{"compound": "Nb5WCo4", "space_group": "P4/mmm", "system": "+1.5% uniaxial strain along [001]", "method": "r2SCAN meta-GGA", "volume [Å³/atom]": 14.7}
{"compound": "Mn3Pt", "space_group": "Pm-3m, no. 221", "system": "up-up-down spin configuration", "method": "TM", "remark": "doubtful", "volume [Å³/atom]": 12.5}